Simulation summary

a mean-field microkinetic model on RPBE//rev-vdW-DF2 (worse than guessing on published processes) run on Ir growth on Ir(111) by thermal ALD, half-cycle A: IrCl(CO)3, half-cycle B: CH3OH, doses: 10 Pa for 2 s then 100 Pa for 10 s, with 5 s purges (remark: this model missed its lab check; the model has no sink for the precursor's carbon, so any that stays limits growth; unlimited, CVD-like growth from an endless supply of gas) finished: net Ir growth per cycle (200 °C) = 0.39 atoms/nm², net Ir growth per cycle (300 °C) = 19 atoms/nm², net Ir growth per cycle (400 °C) = 640 atoms/nm²